With AM05, we obtain for CoPd [R-3m, No. 166] (-1.5% biaxial strain in the (0001) plane) (remark: not the ground state) a net magnetization of 0.00 Bohr magnetons per atom. As measured, unstrained CoPd (Fm-3m) has a saturation moment per atom of 1.16 μB (extrapolated to 0 K and infinite field, magnetic induction). With DFT (LDA), we obtain for Fe [I4/mmm] (-0.8% uniaxial strain along [100]) a net magnetization of 0.00 Bohr magnetons per atom. Experimentally, Fe (bct, I4/mmm) has a saturation moment per atom of 2.2 μB (40 K, 0.8 nm film on MgO(001), Au capped, polarised neutron reflection). With DFT-PBEsol, we obtain for Co (cobalt) [Fm-3m, No. 225] a net magnetization of 1.63 Bohr magnetons per atom. Measurements on Co (Fm-3m) find a saturation moment per atom of 1.7 μB (close-packed cubic). With rev-vdW-DF2, we obtain for rhombohedral Bi2MnSe4 a net magnetization of 0.71 Bohr magnetons per atom. With DFT-HSE06, we obtain for CaTiAsBr [Pmm2] a net magnetization of 0.49 Bohr magnetons per atom. Calculations on LaCo3B [Pm-3m, No. 221] with DFT (LDA) yield a net magnetization of 0.13 Bohr magnetons per atom. Calculations on RhCo [R-3m] with DFT-PBE yield a net magnetization of 1.15 Bohr magnetons per atom. With RPBE, we obtain for Ni3CoHf2Si4 [C222, No. 21] (+1.5% biaxial strain in the (001) plane) a net magnetization of 0.09 Bohr magnetons per atom. With r²SCAN+rVV10, we obtain for spinel manganese thiochromite (remark: not the ground state) a net magnetization of 1.57 Bohr magnetons per atom. In experiments on it, the saturation moment per atom is 0.171 μB (spinel, canted Yafet-Kittel spin structure). With DFT-r2SCAN, we obtain for Cr3Hg2O8 [P4bm, No. 100] a net magnetization of 0.15 Bohr magnetons per atom. With WC, we obtain for GaCoW2 [Fm-3m, No. 225] (on the lattice of Fe2CoGa) a net magnetization of 0.27 Bohr magnetons per atom. Calculations on Ti2TaBa3O9 [P4/mmm, No. 123] with DFT-PBEsol yield a net magnetization of 0.02 Bohr magnetons per atom. Calculations on Ru3VZr2Si3 [Amm2, No. 38] (+1% biaxial strain in the (001) plane) with DFT-PBEsol yield a net magnetization of 0.14 Bohr magnetons per atom. With MS2, we obtain for Mn2NCl [P3m1] (on the lattice of Co2NCl) a net magnetization of 0.97 Bohr magnetons per atom. With DFT-PBE, we obtain for Cu4O3 [I41/amd] (-1.5% biaxial strain in the (001) plane) a net magnetization of 0.14 Bohr magnetons per atom. Calculations on CdFe4Mn2Ge [R-3m, No. 166] with DFT (LDA) (remark: doubtful) yield a net magnetization of 0.52 Bohr magnetons per atom. Calculations on Sn2VS2Se4 [C2/m, No. 12] with DFT-PBE yield a net magnetization of 0.12 Bohr magnetons per atom. With DFT (LDA), we obtain for Cu2Co3 [Immm, No. 71] (+1.6% uniaxial strain along [100]) a net magnetization of 0.87 Bohr magnetons per atom. Calculations on Ge2V3O8 [P2_1/c, No. 14] with DFT-r2SCAN yield a net magnetization of 0.54 Bohr magnetons per atom. With DFT-PBEsol, we obtain for Ni9Fe2Mn [P4/mmm, No. 123] (+3% biaxial strain in the (110) plane, other dimensions held) a net magnetization of 1.22 Bohr magnetons per atom. Calculations on VTi2WO8 [Cmm2, No. 35] with r²SCAN+rVV10 yield a net magnetization of 0.25 Bohr magnetons per atom. Calculations on an atomically thin sheet of VOBrI (on the lattice of NbOBrI) with DFT-HSE06 yield a net magnetization of 0.25 Bohr magnetons per atom. Calculations on MnInF4 [P-43m, No. 215] with DFT-PBEsol yield a net magnetization of 0.00 Bohr magnetons per atom. Calculations on Co3Pd [C2/m] (-1.5% biaxial strain in the (001) plane) with DFT-PBEsol yield a net magnetization of 1.35 Bohr magnetons per atom. Calculations on thortveitite-type manganese pyrovanadate (-2.4% uniaxial strain along [010]) with SCAN yield a net magnetization of 0.91 Bohr magnetons per atom. With WC, we obtain for VPt3 [Pm-3m] (-0.5% biaxial strain in the (111) plane) a net magnetization of 0.32 Bohr magnetons per atom. Measurements on unstrained VPt3 (Cu3Au type, Pm-3m) find a saturation moment per atom of 0.0253 μB (atomically ordered). With LDA (VWN), we obtain for Mn2GdGe2 [I4/mmm, No. 139] a net magnetization of 2.17 Bohr magnetons per atom. Experiment gives it a saturation moment per atom of 0.72 μB (ThCr2Si2 type, 4.2 K, at 120 kOe). Calculations on Ni6CoMn [P4/mmm, No. 123] (+1.6% biaxial strain in the (001) plane) with optB88-vdW yield a net magnetization of 1.10 Bohr magnetons per atom. With DFT-PBE, we obtain for MgMnGe [P4/nmm] a net magnetization of 0.69 Bohr magnetons per atom. With DFT-r2SCAN, we obtain for Ni3PdCo2Fe2 [Pmm2, No. 25] a net magnetization of 1.50 Bohr magnetons per atom. With DFT-PBE, we obtain for cubic double perovskite OsCaBa2O6 (at 3 GPa) a net magnetization of 0.19 Bohr magnetons per atom. With PBE+U, we obtain for Rb2CrW5O18 [Cmmm] a net magnetization of 0.08 Bohr magnetons per atom.